First-principles data

According to TASK, Na2InIrS4 in R-3m has a theoretical TASK lowest direct band gap minus fundamental band gap of 0.08 eV.
At the r²SCAN level, orthorhombic VCoGe in Pnma shows a degree of current spin polarization (negative when minority-spin dominated) of 0.00 %, a minimum plasma frequency over all directions of 0.44 eV, a largest principal value of the plasma frequency tensor of 0.78 eV, a resistivity scaling figure of merit ρ$_0$ × λ of 143.5 10⁻¹⁶ Ω m², a ρλ along the best axis of 111.6 10⁻¹⁶ Ω m² and a ρ × λ (worst-case axis) of 233.9 10⁻¹⁶ Ω m².
At the r²SCAN level, hexagonal Ta$_2$OsC$_3$ in P$\bar{6}$2m shows a cell volume per atom of 11.6 Å^3/atom.
According to r²SCAN, Ni3As2Se in P63/mmc has an E$_f$ of -0.28 eV/atom.